Simulation summary

crystal; space group; method; remark; result; lab value
Ru3Ti5; P4/mmm, #123; PET-MAD-S 1.6 (machine-learned potential); -; "shear modulus (Hill average) 78.95 GPa; Young's modulus (Hill average) 198.9 GPa; elastic constant C11 287.4 GPa; elastic constant C12 57.08 GPa; elastic constant C13 78.58 GPa; elastic constant C33 238.0 GPa"; -
spinel MgGa2O4; Fd-3m; SG4; -; "shear modulus (Hill average) 77.17 GPa; Young's modulus (Hill average) 202.0 GPa; elastic constant C11 235.3 GPa; elastic constant C12 146.2 GPa; elastic constant C44 111.5 GPa; Poisson's ratio (Hill average) 0.309"; C11 280.2 GPa (spinel, single crystal, 295 K, resonant ultrasound spectroscopy), C12 148 GPa (spinel, single crystal, 295 K, resonant ultrasound spectroscopy), C44 129.87 GPa (spinel, single crystal, 295 K, resonant ultrasound spectroscopy)
Ti2CuAlPt; Amm2; PET-OMat-S (machine-learned potential); -; "shear modulus (Hill average) 34.40 GPa; Young's modulus (Hill average) 95.37 GPa; highest zone-centre vibration of the computed cell 335.1 cm⁻¹; Poisson's ratio (Hill average) 0.386; longitudinal speed of sound in a polycrystal 4.679 km/s; transverse speed of sound in a polycrystal 2.015 km/s"; -
Mn2O6Ti; P-31m, #162; MACE-MPA-0 (machine-learned potential); not the ground state; "shear modulus (Hill average) 97.83 GPa; Young's modulus (Hill average) 250.1 GPa; elastic constant C11 326.3 GPa; elastic constant C12 125.5 GPa; elastic constant C13 134.1 GPa; elastic constant C33 258.9 GPa"; -
ordered Mg0.5Cd0.5S0.5Se0.5; Pmc21, #26; DFT-PBEsol; -; "shear modulus (Hill average) 15.79 GPa; Young's modulus (Hill average) 43.23 GPa; Poisson's ratio (Hill average) 0.369; longitudinal speed of sound in a polycrystal 4.324 km/s; transverse speed of sound in a polycrystal 1.972 km/s; elastic Debye temperature 225.4 K"; -
Au2CsP; Cmcm, #63; MACE-MPA-0 (machine-learned potential); -; "shear modulus (Hill average) 10.24 GPa; Young's modulus (Hill average) 27.42 GPa; Poisson's ratio (Hill average) 0.339; longitudinal speed of sound in a polycrystal 2.458 km/s; transverse speed of sound in a polycrystal 1.212 km/s; elastic Debye temperature 126.0 K"; -
Cd4Al3GaAs4S4; R3m; DFT-PBEsol; -; "shear modulus (Hill average) 28.43 GPa; Young's modulus (Hill average) 74.58 GPa; elastic constant C11 108.6 GPa; elastic constant C12 44.83 GPa; elastic constant C13 40.82 GPa; elastic constant C33 124.4 GPa"; -
ordered Cs0.75K0.25Au; Im-3m, #229; AM05; -; "shear modulus (Hill average) 8.33 GPa; Young's modulus (Hill average) 20.23 GPa; highest zone-centre vibration of the computed cell 91.83 cm⁻¹; energy of mixing from CsAu and KAu in the Pm-3m structure 16.47 meV/atom; Poisson's ratio (Hill average) 0.215; longitudinal speed of sound in a polycrystal 1.800 km/s"; -
AlBi3Cd3Ga2Te3; Cm, #8; SevenNet-l3i5 (machine-learned potential); -; "shear modulus (Hill average) 11.49 GPa; Young's modulus (Hill average) 31.10 GPa; highest zone-centre vibration of the computed cell 255.8 cm⁻¹; energy of mixing from CdAlBiTe and CdGaBiTe in the R3m structure 1.018 meV/atom; Poisson's ratio (Hill average) 0.353; longitudinal speed of sound in a polycrystal 2.908 km/s"; -
In2N5Sc2Y; R3m, #160; PET-MAD-S 1.6 (machine-learned potential); -; "shear modulus (Hill average) 118.9 GPa; Young's modulus (Hill average) 292.3 GPa; elastic constant C11 355.1 GPa; elastic constant C12 101.3 GPa; elastic constant C13 85.75 GPa; elastic constant C33 363.6 GPa"; -
Br6CsRbSn; F-43m, #216; DFT (LDA); -; "shear modulus (Hill average) 9.70 GPa; Young's modulus (Hill average) 24.95 GPa; highest zone-centre vibration of the computed cell 206.0 cm⁻¹; Poisson's ratio (Hill average) 0.286; longitudinal speed of sound in a polycrystal 2.612 km/s; transverse speed of sound in a polycrystal 1.430 km/s"; -
half-Heusler RhSbZr; -; DFT-r2SCAN; -; "shear modulus (Hill average) 69.21 GPa; Young's modulus (Hill average) 179.8 GPa; elastic constant C11 237.2 GPa; elastic constant C12 104.7 GPa; elastic constant C44 71.24 GPa; Poisson's ratio (Hill average) 0.299"; -
SSnTe; P42mc, #105; DFT (LDA); -; "shear modulus (Hill average) 8.66 GPa; Young's modulus (Hill average) 23.90 GPa; Poisson's ratio (Hill average) 0.380"; -
Ag3Ba3CaPd3Sr2; C2, #5; PET-OMat-S (machine-learned potential); -; "shear modulus (Hill average) 13.86 GPa; Young's modulus (Hill average) 35.79 GPa; highest zone-centre vibration of the computed cell 150.8 cm⁻¹; energy of mixing from BaSrPdAg and BaCaPdAg in the Amm2 structure 1.143 meV/atom; Poisson's ratio (Hill average) 0.291; longitudinal speed of sound in a polycrystal 2.899 km/s"; -
B6HfNbSc; P-6m2, #187; PET-MAD-S 1.6 (machine-learned potential); -; "shear modulus (Hill average) 195.1 GPa; Young's modulus (Hill average) 438.3 GPa; highest zone-centre vibration of the computed cell 737.8 cm⁻¹; energy of mixing from Sc2NbB6 and Hf2NbB6 in the P6/mmm structure -10.09 meV/atom; Poisson's ratio (Hill average) 0.123; longitudinal speed of sound in a polycrystal 7.893 km/s"; -
Hg4Mg2S2SeTe3; P1, #1; DFT-HSE06; -; "shear modulus (Hill average) 16.08 GPa; Young's modulus (Hill average) 43.15 GPa; energy of mixing from MgHg2STe2 and MgHg2SSe2 in the Cm structure -2.317 meV/atom; Poisson's ratio (Hill average) 0.341; longitudinal speed of sound in a polycrystal 3.249 km/s; transverse speed of sound in a polycrystal 1.595 km/s"; -
K2PbW2O8; R-3m; PET-MAD-S 1.6 (machine-learned potential); -; "shear modulus (Hill average) 12.72 GPa; Young's modulus (Hill average) 34.70 GPa; elastic constant C11 58.57 GPa; elastic constant C12 25.37 GPa; elastic constant C13 32.52 GPa; elastic constant C33 102.2 GPa"; -
O8SiSrV2; P-3, #147; PET-OMAD-S (machine-learned potential); doubtful: the cell is unstable against strain in DFT; "shear modulus (Hill average) 38.69 GPa; Young's modulus (Hill average) 100.7 GPa; elastic constant C11 177.8 GPa; elastic constant C12 88.50 GPa; elastic constant C13 39.42 GPa; elastic constant C33 111.5 GPa"; -
Po3Se; Im-3m, #229; PET-MAD-S 1.6 (machine-learned potential); -; "shear modulus (Hill average) 8.37 GPa; Young's modulus (Hill average) 23.82 GPa; highest zone-centre vibration of the computed cell 96.45 cm⁻¹; energy of mixing from Po and Se in the Pm-3m structure 7.435 meV/atom; Poisson's ratio (Hill average) 0.424; longitudinal speed of sound in a polycrystal 2.677 km/s"; -
ordered Sr0.5Ca0.5ZnO2; Pmn21, #31; rigid-ion Morse (force field); -; "shear modulus (Hill average) 46.13 GPa; Young's modulus (Hill average) 118.3 GPa; highest zone-centre vibration of the computed cell 748.0 cm⁻¹; energy of mixing from SrZnO2 and CaZnO2 in the Pnma structure 17.16 meV/atom; Poisson's ratio (Hill average) 0.282; longitudinal speed of sound in a polycrystal 5.436 km/s"; -
Cu4NiRh; P4/mmm, #123; MACE-MPA-0 (machine-learned potential); -; "shear modulus (Hill average) 57.84 GPa; Young's modulus (Hill average) 153.7 GPa; elastic constant C11 245.6 GPa; elastic constant C12 85.80 GPa; elastic constant C13 131.0 GPa; elastic constant C33 169.5 GPa"; -
AgF5Zn2; Cmcm, #63; DFT-PBEsol; -; "shear modulus (Hill average) 18.74 GPa; Young's modulus (Hill average) 51.82 GPa; highest zone-centre vibration of the computed cell 454.8 cm⁻¹; Poisson's ratio (Hill average) 0.383; longitudinal speed of sound in a polycrystal 4.293 km/s; transverse speed of sound in a polycrystal 1.871 km/s"; -
KO6RuTe; P312, #149; SevenNet-0 (machine-learned potential); not the ground state; "shear modulus (Hill average) 18.81 GPa; Young's modulus (Hill average) 49.52 GPa; elastic constant C11 115.1 GPa; elastic constant C12 65.68 GPa; elastic constant C13 18.55 GPa; elastic constant C33 43.06 GPa"; -
Pt5Ga3; Pbam; PET-OMat-S (machine-learned potential); -; "shear modulus (Hill average) 48.52 GPa; Young's modulus (Hill average) 133.6 GPa; Poisson's ratio (Hill average) 0.377; longitudinal speed of sound in a polycrystal 3.906 km/s; transverse speed of sound in a polycrystal 1.739 km/s; elastic Debye temperature 235.2 K"; -